Calculated properties

| Crystal | Symmetry | System | Theory | Result |
|---|---|---|---|---|
| monoclinic ordered W₀.₁₂₅Mo₀.₈₇₅ | P2/m | -2.4% biaxial strain in the (100) plane | PET-MAD-S 1.6 (machine-learned potential) | elastic strain energy 19.81 meV per atom; mean in-plane stress σ∥ (positive = tensile) -8.115 GPa |
| hexagonal ClLi | P6₃/mmc | - | RPBE+D3 | electron effective mass 0.49 m_0 |
| monoclinic BaClP | Cc | -3% biaxial strain in the (001) plane, other dimensions held | GLLB-SC | calculated smallest direct gap 1.904 eV |
| orthorhombic BaHf₂O₆Pb | Pmm2 | - | MACE-MPA-0+D3(BJ) (machine-learned potential) | polycrystalline shear modulus in the Voigt-Reuss-Hill approximation 84.08 GPa; Young's modulus E in the Hill approximation 214.8 GPa; ν (Hill average) 0.277; polycrystalline longitudinal sound velocity 5.470 km/s; transverse elastic wave velocity in the polycrystal 3.036 km/s; Debye temperature ΘD from the average sound velocity 412.7 K |